| compound | space group | theory | result |
|---|---|---|---|
| LaGaSi | I41md | r²SCAN+rVV10, with faces that a learned potential relaxed and DFT didn't | formation energy of a 5 nm nanoparticle from MLIP-relaxed slabs (no DFT relaxation) -0.621 eV per atom |
| NaIn3Se3 | Pnnm | HSE06 | computed bandgap 1.33 eV |